amorphous In-Ga-Zn oxide (In:Ga:Zn = 10:1:1), O atom (bonded to 4 In; 3.97 Å from the defect) at interstitial H (charge -1; as H on metal; nearest metals In at 1.8 Å, In at 2.6 Å, In at 2.9 Å, In at 3.0 Å and In at 3.1 Å) | HSE06 on r2SCAN geometries (remark: such values missed their lab check; a learned potential made the glass; the structure isn't a minimum in HSE06; usually not the lowest form at this charge) | oxygen-17 quadrupolar coupling C_Q -1.60 MHz
additional magnesium atom in the amorphous W$_{2}$C matrix, relaxed from the largest voids, mean over sites | r²SCAN (remark: this method missed its lab check; a learned potential made the glass; an estimate, as the glass settled further at some sites; single hops understate the barrier to diffusion) | insertion energy at the transition state of the easiest hop, with respect to bulk Mg 3.87 eV